TiNiCuAl(110) [F-43m, No. 216] (6.2 Å film) was studied in hybrid DFT (HSE06), where its calculated band gap Eg equals 0.00 eV.

Within HSEsol, the (010) surface of Cu2SnS3 [Imm2] (17.1 Å film) is found to have a calculated band gap Eg of 0.67 eV.